DFT results

Ta2W3N5 (P-6m2, No. 187), +2.4% biaxial strain parallel to (0001), zero out-of-plane strain / DFT-PBE / calculated energy band gap: 0.00 eV
KBiSn2O6 (Amm2), -2% uniaxial strain along [010] / DFT (LDA) / calculated energy band gap: 0.60 eV
In2AlSb3 (P3m1, No. 156) / DFT-PBEsol / volume: 32.8 Å3/atom
Sr2TeO5 (C2/c, No. 15) / DFT-PBE / average electron effective mass: 0.46 m_e
CuYS2 (Pnma, No. 62), at the lattice parameters of CuSbS2 / PBE+D3(BJ) / calculated minimum vertical band gap: 1.057 eV
1T-tin diselenide (P-3m1, No. 164), -1% [1-100] uniaxial strain / rev-vdW-DF2 / lowest zone-centre optic mode frequency (negative when imaginary): 119.6 cm⁻¹
Al8P7Sb (Cm) / PET-OMat-S (machine-learned potential) / volume: 21.9 Å3/atom
HfZr2TaSi4 (Pmmm), at 3 GPa / PET-MAD-S 1.6 (machine-learned potential) / volume: 17.0 Å3/atom
LiMgH2 (P4/mmm, No. 123) / MACE-MPA-0 (machine-learned potential) / lowest zone-centre optic mode frequency (negative when imaginary): -286.8 cm⁻¹
Hg2SeTe (R-3m, No. 166) / DFT-PBE / N(E) within ~0.2 eV of EF: 0.623 states/eV per atom / Fermi-surface average of vF: 5.777 10⁵ m/s
BaSrO2 (R-3m, No. 166), -4.5% isotropic strain within the (0001) plane / rigid-ion Morse (force field) / E(ε) − E(0): 24.08 meV per atom / average in-plane stress (tensile positive): -4.796 GPa
TaSn3Se8 (P2/m, No. 10), +1% isotropic strain within the (010) plane / DFT (LDA) / calculated energy band gap: 0.00 eV
B1 lead sulfide, +0.75% isotropic strain within the (001) plane / GW (G₀W₀@PBE) / calculated energy band gap: 0.85 eV [expt.: unstrained PbS (Fm-3m): band gap 0.41 eV (bulk)]
Ge3Si7 (R3m, No. 160), +1% isotropic strain within the (0001) plane / Tersoff (force field) / volume: 21.1 Å3/atom
Cr3SnO8 (C2/m) / DFT-r2SCAN / N(E) within ~0.4 eV of EF: 0.248 states/eV per atom / spin polarization near EF: 99.99 % / largest single-site spin moment (m_max): 2.208 μB
CaF2 (calcium fluoride) (Fm-3m, No. 225) / HSE06@PBE / calculated energy band gap: 9.49 eV [expt.: band gap 12.0 eV (approximate value)]
PbSrHfNbO6 (F-43m), -0.5% biaxial strain in the (001) plane / PW91 / N(E) within ~0.2 eV of EF: 0.327 states/eV per atom
VO2 (vanadium dioxide) (Fd-3m, No. 227) / DFT-PBEsol / magnetic moment: 0.04 μB/atom
LaLuY2O6 (P3m1, No. 156) / LAK / calculated energy band gap: 4.55 eV
Si2GeO6 (C222, No. 21), +3% biaxial strain parallel to (001), zero out-of-plane strain / SevenNet-0+D3(BJ) (machine-learned potential) / E(ε) − E(0): 19.67 meV per atom / average in-plane stress (tensile positive): 6.902 GPa
BaSrZrNbO6 (F-43m, No. 216) / DFT-r2SCAN / N(E) within ~0.2 eV of EF: 0.209 states/eV per atom
tetragonal Ruddlesden-Popper Sr3Hf2O7, at a pressure of 1.5 GPa / DFT-PBEsol / directionally averaged hole effective mass (harmonic mean): 1.342 m_e
CuGeAl2Se5 (P3m1, No. 156) / SCAN / N(E) within ~0.2 eV of EF: 0.374 states/eV per atom
AlTaO4 (aluminum tantalate) (Pbcn, No. 60), +0.8% isotropic strain within the (010) plane / DFT-PBE / calculated minimum vertical band gap: 3.396 eV
smithsonite (zinc carbonate), -0.8% isotropic strain within the (0001) plane / DFT-PBEsol / average electron effective mass: 0.68 m_e
PtNi3Si4 (R3) / DFT-r2SCAN / N(E) within ~0.2 eV of EF: 0.348 states/eV per atom
Y3Si6N11 (P4bm) / DFT-PBE (remark: doubtful) / average electron effective mass: 1.04 m_e
ZrNbN2 (P-3m1) / PET-OMAD-S (machine-learned potential) / polycrystalline transverse sound velocity: 4.045 km s⁻¹ / elastic Debye temperature θD: 602.1 K
Li2PtIn (F-43m) / PET-OMAD-S (machine-learned potential) / isotropic shear modulus μ (Hill approximation): 20.99 GPa / Hill-averaged Young's modulus: 57.78 GPa / elastic stiffness coefficient c11: 87.09 GPa / elastic stiffness coefficient c12: 73.48 GPa / elastic stiffness coefficient c44: 42.55 GPa / Voigt-Reuss-Hill Poisson ratio ν_VRH: 0.377
Zr3Si5Ge8 (Pmm2, No. 25) / PET-MAD-S 1.6 (machine-learned potential) / volume: 23.8 Å3/atom
SnVMoSe6 (P3m1) / DFT (LDA) / magnetic moment: 0.11 μB/atom
delta-tantalum nitride (Fm-3m, No. 225) / WC (remark: doubtful) / Fermi-surface average of vF: 9.415 10⁵ m/s